Simulation summary

Crystal	System	Theory	Remark	Result
amorphous Ga2O3	Ga atom (bonded to 6 O at 1.92 to 2.18 Å), defect-free, quenched sample 8	HSE06 on r²SCAN geometries	such values missed their lab check; a learned potential made the glass	C_Q(⁷¹Ga) 22.6 MHz
amorphous oxide with a metal composition of In:Ga:Zn = 2:1:1	Ga atom (bonded to 4 O at 1.85 to 1.92 Å), defect-free quenched configuration #8	HSE06 on r²SCAN geometries	such values missed their lab check; a learned potential made the glass	C_Q(⁷¹Ga) -16.9 MHz
amorphous In-Ga-Zn oxide (In:Ga:Zn = 2:3:1)	Ga atom (bonded to 4 O; 3.62 Å from the defect) at interstitial H (charge +1; as a hydroxyl; nearest metals Ga at 2.6 Å, Ga at 2.6 Å, In at 2.7 Å, Zn at 2.8 Å and Ga at 2.8 Å)	r²SCAN	such values missed their lab check; a learned potential made the glass; includes a lasting rearrangement of the glass	C_Q(⁷¹Ga) 20.4 MHz; asymmetry η<sub>Q</sub> of the quadrupole coupling tensor 0.54
amorphous oxide of Ga and Zn in the atomic ratio 1:1	Ga atom (bonded to 4 O; 3.12 Å from the defect) at an O vacancy holding one H (charge -1; as H on metal; the missing O was bonded to 2 Ga and 1 Zn; nearest metals Ga at 1.4 Å, Ga at 2.0 Å, Zn at 2.0 Å, Ga at 3.3 Å and Ga at 3.5 Å)	r²SCAN	such values missed their lab check; a learned potential made the glass; metals trap two of the electrons; includes a lasting rearrangement of the glass	C_Q(⁷¹Ga) 16.3 MHz; asymmetry η<sub>Q</sub> of the quadrupole coupling tensor 0.72
amorphous In-Ga-Zn oxide (In:Ga:Zn = 1:2:1)	Ga atom (bonded to 4 O; 3.09 Å from the defect) at interstitial H (charge +1; as a hydroxyl; nearest metals Ga at 2.5 Å, Zn at 2.5 Å, Zn at 2.6 Å, In at 2.8 Å and Ga at 3.0 Å)	r²SCAN	such values missed their lab check; a learned potential made the glass	C_Q(⁷¹Ga) -14.0 MHz; asymmetry η<sub>Q</sub> of the quadrupole coupling tensor 0.10
amorphous oxide of In and Ga in the atomic ratio 1:5	Ga atom (bonded to 4 O; 3.68 Å from the defect) at an O vacancy (charge 0; the missing O was bonded to 3 Ga; nearest metals Ga at 1.4 Å, Ga at 1.8 Å, Ga at 2.2 Å, Ga at 3.4 Å and Ga at 3.4 Å)	r²SCAN	such values missed their lab check; a learned potential made the glass	C_Q(⁷¹Ga) 11.2 MHz; asymmetry η<sub>Q</sub> of the quadrupole coupling tensor 0.78
amorphous oxide of Ga and Zn in the atomic ratio 1:5	Ga atom (bonded to 4 O; 2.85 Å from the defect) at an O vacancy (charge +2; the missing O was bonded to 2 Ga and 1 Zn; nearest metals Zn at 2.3 Å, Ga at 2.9 Å, Ga at 2.9 Å, Zn at 3.0 Å and Zn at 3.2 Å)	LAK on r²SCAN geometries	such values missed their lab check; a learned potential made the glass; includes a lasting rearrangement of the glass	C_Q(⁷¹Ga) -14.9 MHz
amorphous In-Ga-Zn oxide (In:Ga:Zn = 1:3:6)	Ga atom (bonded to 4 O at 1.85 to 1.90 Å), defect-free, quenched sample 8	r²SCAN	such values missed their lab check; a learned potential made the glass	C_Q(⁷¹Ga) -17.0 MHz; asymmetry η<sub>Q</sub> of the quadrupole coupling tensor 0.87
amorphous oxide with a metal composition of In:Ga:Zn = 3:2:1	Ga atom (bonded to 4 O; 3.63 Å from the defect) at an O vacancy (charge 0; the missing O was bonded to 3 In and 1 Zn; nearest metals In at 1.9 Å, Zn at 1.9 Å, In at 2.1 Å, In at 3.2 Å and Zn at 3.5 Å)	r²SCAN	such values missed their lab check; a learned potential made the glass; it may ionize in a larger cell; the sign means little, as η is near 1	C_Q(⁷¹Ga) 10.8 MHz; asymmetry η<sub>Q</sub> of the quadrupole coupling tensor 0.92
amorphous oxide of Ga and Zn in the atomic ratio 2:1	Ga atom (bonded to 4 O; 3.54 Å from the defect) at an O vacancy (charge 0; the missing O was bonded to 3 Ga; nearest metals Ga at 1.3 Å, Ga at 1.8 Å, Ga at 2.9 Å, Zn at 3.4 Å and Ga at 3.5 Å)	LAK on r²SCAN geometries	such values missed their lab check; a learned potential made the glass; includes a lasting rearrangement of the glass	C_Q(⁷¹Ga) -25.3 MHz
amorphous oxide of Ga and Zn in the atomic ratio 5:1	Ga atom (bonded to 4 O; 3.85 Å from the defect) at an O vacancy holding one H (charge +1; as H on metal; the missing O was bonded to 2 Ga and 1 Zn; nearest metals Ga at 2.0 Å, Ga at 2.0 Å, Zn at 2.6 Å, Ga at 3.1 Å and Ga at 3.3 Å)	HSE06 on r²SCAN geometries	such values missed their lab check; a learned potential made the glass	C_Q(⁷¹Ga) 21.1 MHz
amorphous oxide of Ga and Zn in the atomic ratio 1:2	Ga atom (bonded to 4 O; 3.89 Å from the defect) at interstitial H (charge +1; as a hydroxyl; nearest metals Ga at 2.3 Å, Zn at 2.4 Å, Ga at 2.4 Å, Ga at 2.6 Å and Zn at 2.7 Å)	LAK on r²SCAN geometries	such values missed their lab check; a learned potential made the glass	C_Q(⁷¹Ga) 15.2 MHz